First-principles data

According to r²SCAN, La6Ga11NbO28 (space group C2) has a number of electrons in occupied 4p states per Ga atom of 0.8, an occupied Ga 4p band center relative to the valence band maximum of -2.96 eV, a number of electrons in occupied 4d states per Nb atom of 2.5, an occupied Nb 4d band center relative to the valence band maximum of -3.71 eV, a number of electrons in occupied 2p states per O atom of 4.9 and an occupied O 2p band center relative to the valence band maximum of -1.83 eV.